Simulation summary

crystal	space group	case	theory	remark	result
gaseous Zn(CF3)2	-	-	PBE0-D3(BJ)	-	central-atom-to-ligand Zn-C distance 1.975 angstrom; intrinsic atomic orbital (IAO) charge of the central Zn atom 1.15 e; QTAIM charge on the central Zn 0.94 e
amorphous mixed oxide of indium, gallium and zinc in the atomic proportions 3:2:1	-	O atom (bonded to 2 In and 1 Zn; 3.56 Å from the defect) at an O vacancy (charge +2; the missing O was bonded to 4 In; nearest metals In at 2.4 Å, In at 2.6 Å, In at 2.6 Å, In at 2.7 Å and Ga at 3.8 Å)	LAK on r2SCAN geometries	such values missed their lab check; a learned potential made the glass	C_Q(¹⁷O) 4.52 MHz
dissociation of GaBrI into GaI and Br in the gas phase	-	-	CCSD(T)//ωB97X-D3(BJ)	not checked against measurements	bond dissociation energy D_0 1.59 eV
Cu3Au-type PdCu₃	-	after r2SCAN structural relaxation	LAK + Boltzmann transport with a constant mean free path	not checked against measurements	transverse ordinary magnetoresistance Δρ/ρ0 (three-axis mean, B × mean free path = 100 T·nm) 1.6 %; transverse ordinary magnetoresistance Δρ/ρ0 (three-axis mean, B × mean free path = 1000 T·nm) 18 %; longitudinal orbital MR (three-axis average, field × mean free path = 100 T nm) 0.25 %; longitudinal orbital MR (three-axis average, field × mean free path = 1000 T nm) 4.3 %
Ru/Ru(2 ML)/Pt(111) (single adatom, pseudomorphic film)	-	-	transition-state theory on PBEsol with r2SCAN+rVV10's prefactor	not checked against measurements; the added element's arrangement is assumed	per-path rate constant for hopping in the lowest-barrier direction at 25 °C 59 s⁻¹; per-path rate constant for hopping in the lowest-barrier direction at 100 °C 8500 s⁻¹; per-path rate constant for hopping in the lowest-barrier direction at 250 °C 2.4e+06 s⁻¹; per-path rate constant for hopping in the lowest-barrier direction at 400 °C 5.6e+07 s⁻¹
NH₃ on the (101) surface of α-cristobalite SiO₂ carrying 4.9 Si–CH₃ groups per nm²	-	molecular adsorption, coverage 0.61 nm⁻²	r2SCAN+rVV10	-	net atoms-in-molecules (Bader) charge on the adsorbate 0.01 e; vacuum level shift upon adsorption 0.07 eV
gaseous Fe(CO)3(PH3)	-	name: tricarbonyl(phosphine)iron	ωB97M-V//ωB97X-D3(BJ)	-	Fe(3d) character of the attached electron's orbital at the anion's equilibrium geometry 56 %; C(2p) character of the attached electron's orbital at the anion's equilibrium geometry 15 %; O(2p) character of the attached electron's orbital at the anion's equilibrium geometry 9 %; H(1s) character of the attached electron's orbital at the anion's equilibrium geometry 7 %; fraction of the relaxed anion's excess-electron orbital outside the occupied free-atom shells 6 %; √⟨r²⟩ of the excess-electron orbital at the anion's equilibrium structure 1.7 angstrom
silicon-I	-	Vac_Si–In_Si, charge -1, spin 1, about D3d symmetry, nucleus: Si with 3 Si at 2.35 to 2.39 Å and 1 In at 2.83 Å, with the most spin, mean of 6 alike	HSE06 hybrid DFT	-	atomic spin population (Voronoi partitioning) 0.200 electrons; net s-electron spin within the atom's projector augmented-wave sphere 0.022 electrons; p contribution to the site's PAW-sphere spin magnetisation 0.073 electrons
alpha-aluminum oxide	No. 167	Hf_Al–C_O, charge -1, C1 symmetry, local vibrational mode: the 2nd highest of 2	HSE06 at r2SCAN's lattice	its lab check passed, but had no case like this	ω_harm 932 cm^-1
AlH(CH₃)₂···H pre-reaction complex for gas-phase abstraction leading to AlH(CH₂)(CH₃) + H₂	-	total electron spin 1/2	ωB97M-V//ωB97X-D3(BJ)	not checked against measurements	H − H(separated reactants) at 298 K -39.3 kJ/mol
polar orthorhombic (Pca21) ZrO2 with Yb on 18.8% of the cation sites and compensating vacancies on 4.69% of the O sites	-	stress-free, one quasi-random Zr26Yb6O61 cell, single domain, axis 1 the long one and 3 along the polarization as counted from fluorite	r2SCAN+rVV10	not checked against measurements; the polar phase is strongly distorted	piezoelectric stress constant e31 0.45 C m⁻²; piezoelectric stress constant e32 -0.70 C m⁻²; piezoelectric stress constant e15 0.21 C m⁻²; piezoelectric stress constant e24 0.51 C m⁻²
bare Mo(110) surface	-	bis(diethylamino)silane adsorbed on a full inhibitor layer of aniline (bound by aniline → C6H6N* + ½ H2; 2.6 per nm²), cell footprint 1.54 nm², gas pressure set to 10 Pa	transition-state theory on r2SCAN+rVV10	not checked against measurements; with estimated vibrations	log10 θeq of the intact molecule at 250 °C, neglecting reactions -8.2
oxidative attack of H₂O₂ on the Ge–S bond of the GeH₂(OH)–SGeH₃ cluster model of GeS₂ in water	-	reactants plus 3 explicit H2O, etchant conc. 1 M, multistep oxidative route	r2SCAN-D4/SMD//B3LYP-D4	this method missed its lab check	ΔG(TS4) vs. separated reactants (Ge-S breaks, H transfer, 25 °C) -107.0 kJ/mol; relative free energy of the product complex (PC) at 25 °C, with the sum of the isolated reactants set to zero -160.2 kJ/mol
copper (111) (clean starting surface, added hydrogen coverage 18.2 nm⁻²)	-	recoil ejection of H from the surface, 0.66 nm² slab at 0 K, outermost H launched along the outward normal, 3 bonds to substrate Cu	PBEsol on r2SCAN geometries	the same calculation in r2SCAN missed its lab check on differences between elements' cohesive energies	unrelaxed binding energy of H (cost of removal as a neutral atom, all atoms fixed) 2.54 eV
amorphous mixed oxide of indium, gallium and zinc in the atomic proportions 1:1:2	-	O atom (neighbours Ga at 1.88 Å (which has 4 O), In at 2.06 Å (5 O), In at 2.19 Å (6 O)), quenched sample no. 2, free of defects, convolved with a 1 eV broadening function, energies calibrated on the observed peak of ZnO	LAK with a full core hole on r2SCAN geometries	such values missed their lab check; a learned potential made the glass	rising-edge energy at 0.25 Mb in the O K-edge absorption spectrum 531.95 eV; centroid energy of the O K-edge absorption spectrum between 528 and 548 eV 538.06 eV; E_peak (O K-edge XAS, peak 1 of 2) 534.0 eV; E_peak (O K-edge XAS, 2nd of 2 peaks) 537.0 eV
Nd:HfO₂ in the antipolar Pbca phase, 6.25 cation% Nd, with compensating V_O on 1.56% of O sites	-	zero stress, one Hf₃₀Nd₂O₆₃ special quasirandom structure (SQS)	r2SCAN meta-GGA	not checked against measurements	E − E_Pca2_1 -10.6 meV per formula unit
freestanding (110) film of cubic-phase CeO₂ (fluorite, space group Fm-3m) with a thickness of 9 cation layers	-	clean slab	r2SCAN+rVV10	not checked against measurements	⟨q_Bader⟩ of cations in cation layer 1 (surface layer = 1, average of both faces) 2.31 e; ⟨q_Bader⟩ of cations in cation layer 2 (surface layer = 1, average of both faces) 2.38 e; ⟨q_Bader⟩ of cations in cation layer 3 (surface layer = 1, average of both faces) 2.38 e; ⟨q_Bader⟩ of cations in cation layer 4 (surface layer = 1, average of both faces) 2.39 e; ⟨q_Bader⟩ of cations in cation layer 5 (surface layer = 1, average of both faces) 2.38 e
gas-phase reaction Zr(NMe2)3(dmp) → Zr(NMe2)3 + dmp	-	dmp: 3-dimethylaminopropyl	r2SCAN-D4//PBE0-D3(BJ)	not checked against measurements	bond-breaking enthalpy at 298 K 308.1 kJ/mol
IGZO (InGaZnO₄)	No. 10	point defect Rh_Ga, no cation disorder, net spin moment per supercell 2 μB in charge state 0 and 1 μB in charge state -1	HSE06 + one-dimensional multiphonon theory	other routes probably dominate; such values missed their lab check badly, and real capture can be far faster	electron-capture cross section of the 0 charge state at 300 K, direct multiphonon process 3.7e-21 cm²; electron-capture cross section of the 0 charge state at 150 K, direct multiphonon process 1.6e-23 cm²; electron-capture cross section of the 0 charge state at 450 K, direct multiphonon process 3e-20 cm²; Cn (300 K, direct multiphonon capture, defect charge q = 0 before capture) 8.6e-14 cm³/s; Eσ for electron capture near 300 K, initial charge state q = 0 0.16 eV
gas-phase dissociative electron attachment e⁻ + InMe2(hfac) → InMe(hfac)⁻ + CH3	-	hfac: hexafluoroacetylacetonato	PBE0-D3(BJ)//ωB97X-D3(BJ)	not checked against measurements	thermochemical reaction threshold ΔE(0 K) 0.49 eV
anatase TiO₂ supercell of 16 formula units with 1 Ti replaced by Sr and 1 O vacancy	-	lowest-energy configuration found, zero stress, space group Pm	r2SCAN+rVV10	not checked against measurements	average Ti–ligand bond length 1.928 angstrom; effective coordination number (ECN) of titanium 5.5; average Sr–ligand bond length 2.407 angstrom; effective coordination number (ECN) of strontium 5.8
3R-molybdenum disulphide	No. 160	point defect Crᵢ	HSE06 hybrid DFT	-	nearest-neighbor Cr-S distance (charge state +2) 2.40 angstrom; nearest-neighbor Cr-S distance (charge state +1) 2.40 angstrom; nearest-neighbor Cr-S distance (charge state 0) 2.39 angstrom
gas-phase reaction Hf(iBu)(NMe2)3 → HfH(NMe2)3 + Me2C=CH2	-	-	transition-state theory on r2SCAN-D4//PBE0-D3(BJ)	not checked against measurements	base-10 logarithm of the high-pressure limiting rate constant (in s⁻¹) at 200 °C -0.7; base-10 logarithm of the high-pressure limiting rate constant (in s⁻¹) at 300 °C 1.7; base-10 logarithm of the high-pressure limiting rate constant (in s⁻¹) at 400 °C 3.4
lanthanum on hafnium's site in a stack of monoclinic HfO₂(010) sandwiched between TiN(001) electrodes with 3.7 more oxygen atoms per nm²	-	z = 2.8 Å from the electrode's outer plane, interface 1, 6 O coordination, 9.4×10¹³ cm⁻²	r2SCAN meta-GGA	one site in one model; not checked against measurements	defect formation energy at the Fermi energy of the electrode relative to double-hcp lanthanum and hcp hafnium 0.36 eV